Simulation summary

Formula; Symmetry; System; Functional; Result
ordered CdSe0.5Te0.5; P-4m2; -; Stillinger-Weber (force field); lowest optical phonon at the zone centre (negative if imaginary) 88.55 cm⁻¹
Zr2Fe2AsI; R3m; under 5 GPa pressure; GGA-PBE; change in volume -3.351 %
Ag2AuBi; F-43m; -; PET-MAD-S 1.6 (machine-learned potential); energy of formation 0.11 eV/atom
ordered NbWS1.5Se2.5; P3m1; -; GFN1-xTB (tight binding); density of states within about 0.4 eV of the Fermi level 0.539 states/eV per atom
ordered Ge0.5Si0.5O2; Cmmm; constrained to the TiSiO4 lattice; GW (G0W0 from PBE); calculated band gap 4.35 eV
SnSrNb2O6; P4/mmm; -; GGA-PBE; calculated band gap 0.00 eV
Y2RhZn; P4/mmm; +3% equibiaxial strain in (001), other strain components zero; WC; calculated band gap 0.00 eV
ordered In0.2Ga0.4Al0.4P; Imm2; (010) plane strained biaxially by -1.2%; DFT-LDA; mean electron mass 0.36 m_e
Ru3NiGeSi3; Pm; -; GGA-PBEsol; volume 13.3 Å³/atom
LuMnNi4In2; R-3m; (0001) plane strained biaxially by +0.8%; GGA-PBE; strain normal to the (0001) plane -0.646 %
moly disulfide; -; sheet; HSE; calculated band gap 2.31 eV
Ta2SiGe; Pmm2; +1% uniaxial strain along [010]; r²SCAN; lowest optical phonon at the zone centre (negative if imaginary) 127.0 cm⁻¹